Computed values

We ran HSE06+BSE on ZnTa2O6 (Imm2) and found that its refractive index at λ = 589 nm from the Bethe–Salpeter equation is 2.409.
When CdIn₂SiO₆ (R3, #146) is calculated with rVV10, the electron effective mass is 0.20 m_e.
When Au2InGaO4 (Pmma) is calculated with PET-OMat-S (machine-learned potential), the bulk elastic modulus is 127 GPa.
When LaAuOS (Cmme, #67) is calculated with vdW-DF2, the electron effective mass is 1.19 m_e.
We ran GGA-PBEsol on GaAl₂PN₂ (P3m1, #156) and found that its bulk elastic modulus is 129 GPa.
We ran HSE06+D3 on Li₂HfCl₆ (lithium hafnium chloride) (R3̄, #148) (remark: without LO-TO splitting) and found that its maximum zone-center phonon frequency (no LO-TO splitting) is 334 cm-1.
When Pb₂OSe (I4̄2d, #122) is calculated with r²SCAN, the electron effective mass is 0.36 m_e.
When Ga₃AlN₃As (P3m1, #156) is calculated with GGA-PBEsol, the DOS within ~0.2 eV of E_F is 0.132 states/eV per atom.
We ran mBJ on Na₃AsSe₄ (I4̄3m, #217) and found that its m_h* (harmonic average over directions) is 0.976 m_e.
We ran r²SCAN on Zn₈Sn₃GeO₁₆ (Cm, #8) and found that its formation energy per atom is -1.61 eV/atom.
When Co4Pd3Pt (I4/mmm) is calculated with GGA-PBEsol, the DOS within ~0.4 eV of E_F is 1.204 states/eV per atom, the spin polarisation in the vicinity of the Fermi level is -68.19 %, the G_Hill is 106.4 GPa, the E_VRH is 275.0 GPa, the Γ-point frequency of the computational cell's topmost phonon branch is 268.7 cm-1 and the maximum site-projected spin moment is 1.893 μB.
When MgIn2Se4 (Fd-3m) is calculated with PET-OMAD-S (machine-learned potential), the mean atomic volume is 25.7 Å³ per atom.
When WRu₂Zn (Fm3̄m, #225) is calculated with HSE06 (remark: doubtful: it includes the strain energy of another functional's geometry), the formation energy per atom is -0.26 eV/atom.
When Ca₂STe (R3m, #160) is calculated with WC, the mean atomic volume is 35.9 Å³ per atom.
We ran PBEsol+D3(BJ) on InAl₄P₃As₂ (R3m, #160) (at 1.5 GPa) and found that its theoretical lowest direct bandgap is 1.805 eV.
We ran r²SCAN on Cd₂Ge₂PAs₃ (C2, #5) and found that its polycrystalline transverse sound velocity is 2.490 km s⁻¹ and its Debye characteristic temperature from elastic data is 284.4 K.
We ran SOGGA11 on CrNi (P4/mmm) and found that its mean atomic volume is 11.8 Å³ per atom.
We ran r²SCAN on ZnBiS₂I (C2/m, #12) and found that its lowest zone-center optical phonon frequency (negative if imaginary) is -82.23 cm-1.
When Al₂Te₃ (aluminium telluride) (Cc, #9) is calculated with r²SCAN, the average distance d_avg from Te to the 2 nearest atoms is 2.632 Å.
When SnS₂ (tin(IV) sulfide) (Pbcn, #60) is calculated with r²SCAN, the mean atomic volume is 22.5 Å³ per atom.
When HOF (P2₁2₁2₁, #19) is calculated with vdW-DF-cx (remark: doubtful: it relaxed to a cell whose proportions differ from the given one's by over 8%), the lowest zone-center optical phonon frequency (negative if imaginary) is 46.89 cm-1.
We ran r²SCAN on CsAcTeSe (R3m, #160) (under uniaxial strain of -1% in the [112̄0] direction) (remark: without LO-TO splitting) and found that its maximum zone-center phonon frequency (no LO-TO splitting) is 133 cm-1.
We ran GGA-PBEsol on Mg6SnPbNF (F-43m) and found that its G_Hill is 33.30 GPa, its E_VRH is 84.56 GPa, its C11 is 104.5 GPa, its C12 is 39.50 GPa, its C44 is 33.83 GPa and its Poisson's ratio ν_H in the Hill approximation is 0.270.
We ran PET-MAD-S 1.6 (machine-learned potential) on Hg₂Zn₃S₅ (R3m, #160) and found that its bulk elastic modulus is 66 GPa.